Simulation summary

According to DFT-HSE06, the V_O-Mg_Zr associate in monoclinic ZrO2 (P21/c, #14) (charge -1, spin 1/2, on the O site with 3 Zr at a mean 2.09 Å, about C1 symmetry, nucleus: Mg with 6 O at 2.04 to 2.36 Å, part of the defect, 4.22 Å from the atom with the most spin) (remark: the isotropic part lacks core polarization) has a ²⁵Mg principal hyperfine coupling constant of smallest magnitude of -2.09 MHz, an intermediate-magnitude principal value of the ²⁵Mg hyperfine tensor of -2.10 MHz and a ²⁵Mg HFC principal component A_ii (largest in magnitude) of -3.16 MHz.
At the binary-encounter-Bethe (BEB) theory on G0W0 levels//ωB97X-D3(BJ) level, gaseous GaF(OH)2 (name: fluorodihydroxogallium) (remark: not checked against measurements) shows an electron-impact total ionization cross section (TICS) at 200 eV of 7.11 Å², an electron-impact total ionization cross section (TICS) at 500 eV of 4.75 Å² and an electron-impact total ionization cross section (TICS) at 1000 eV of 3.07 Å².
At the r²SCAN on HSE06 geometries level, the N_O-N_O associate in InGaZnO4 (P2/m, #10) (Ga and Zn ordered in rows, charge +2, spin 1, on the O site with 2 Ga and 2 Zn at a mean 1.99 Å and the O site with 3 In and 1 Zn at a mean 2.12 Å, about C1 symmetry, nucleus: In with 5 O at 2.08 to 2.31 Å and 1 N at 2.22 Å, 2.22 Å from the atom with the most spin) (remark: the ground state is unsure; the isotropic part lacks core polarization) shows a ¹¹⁵In isotropic hyperfine constant of 233 MHz and a ¹¹⁵In dipolar hyperfine coupling T (A∥ = A_iso + 2T) of 13.1 MHz.
At the TASK on r²SCAN geometries level, lanthanum-doped β-Ga2O3 (C2/m) at a doping level of 6.3×10²⁰ cm⁻³ (1.67% of the gallium sites) (periodic array of neutral dopants, site beside 6 O, at the undoped r2SCAN lattice, no spin-orbit coupling) (remark: not checked against measurements) shows a conduction electron group velocity as a fraction of the undoped band's at the filling level for one electron per dopant atom, corrected for folding by the dopant superlattice of 0.99, a fraction of spectral weight remaining in the unfolded conduction band at the one-electron-per-dopant filling level of 96 %, a La-derived fraction of the conduction band (CB) at the nominal Fermi level for one electron per impurity of 0.2 % and a CB weight on replaced host atom (undoped, at E_F for n = N_dopant) of 0.9 %.
At the DD-PBE0 on HSE06 geometries level, H_i in zircon-type ZrSiO4 (charge 0, spin 1/2, about C1 symmetry, nucleus: O with 1 Si at 1.61 Å and 2 Zr at 2.19 Å, 2.19 Å from the atom with the most spin) (remark: this charge is never the stable one; the sign means little, as η is near 1) shows a nuclear quadrupole coupling constant of ¹⁷O of -2.73 MHz.
According to harmonic transition-state theory on r²SCAN+rVV10//rev-vdW-DF2, HfNF3* → HfF3* + N* on the Hf/N-terminated HfN(100) surface (remark: the same calculation in rev-vdW-DF2 missed its lab check on barriers; the saddle has no imaginary mode on a rigid slab) has a log10 of the rate constant of the forward reaction in s⁻¹ at 200 °C of -22.0, a log10 of the rate constant of the forward reaction in s⁻¹ at 300 °C of -15.8, a log10 of the rate constant of the forward reaction in s⁻¹ at 400 °C of -11.4 and a log10(k_rev/s⁻¹) at 300 °C, per site at unit coverages of 7.0.
At the DFT-HSE06 level, the Zr_Al-Cl_O associate in α-Al2O3 (charge +1, spin 1/2, about C1 symmetry, nucleus: Zr with 5 O at 2.01 to 2.27 Å and 1 Cl at 2.39 Å, part of the defect and with the most spin) (remark: not checked against measurements) shows a ⁹¹Zr nuclear quadrupole coupling constant (NQCC) of -72.6 MHz and an EFG asymmetry parameter η of 0.47.
According to DFT-r2SCAN, cleavage along a (100) plane doped with Ta at Cu sites in Cu (Fm-3m, #225) (3.92 Ta per nm² or 1 per 4 primitive cells of the plane, neutral cell, cut between atomic planes 1.79 Å apart, with Ta on the relaxed surface after cleaving) has a WF (of the face with Ta) of 4.3 eV.
According to rev-vdW-DF2, the band of the torsion of NH2 bonded to Hf (2 modes per cell) at the reacting site after the step N-H* + N-Hf(NH2)3* → (N)2Hf(NH2)2* + NH3 (earlier: HfCl4 binds at N-H and loses Cl as HCl, then NH3 replaces the grafted group's Cl with NH2, releasing HCl (three times)) on (0001) surface of β-Si3N4 bearing 6.0 NH2 and 6.0 NH per square nanometer (1.5 nm² cell) (remark: not checked against measurements; the product may have lower forms; less sure, as it couples to atoms that were held) has an I_IR per cell (E ⊥ surface) of 0.8 km/mol.
According to r²SCAN on HSE06 geometries, the Cu_i-Mg_Si associate in quartz (SiO2) (P3221, #154) (charge +2, spin 3/2, about C1 symmetry, nucleus: O with 1 Si at 1.68 Å and 1 Mg at 1.95 Å, with the most spin) has a nuclear quadrupole coupling constant of ¹⁷O of -13.1 MHz and an atomic spin population (Voronoi partitioning) of 0.778 electrons.
At the r²SCAN on HSE06 geometries level, the N_i-Zr_Hf associate in m-HfO2 (charge +2, spin 1/2, about C1 symmetry) shows a spin population summed over all Hf atoms of 0.02 electrons, a spin population summed over all N atoms of 0.66 electrons, a spin population summed over all O atoms of 0.32 electrons and a spin population summed over all Zr atoms of -0.01 electrons.
According to rev-vdW-DF2, the band of the symmetric C-H stretch of CH2 bonded to C and Ir (one mode per cell) at the reacting site after the step Ru(EtCp)2 → C14H17Ru* + H* (Ru(EtCp)2 dissociates at a C-H bond of an ethyl's CH3) on bare Ir(111) (1.0 nm² cell) (remark: such values missed their lab check in r2SCAN+rVV10; the product may have lower forms) has a harmonic frequency of 2900 cm-1.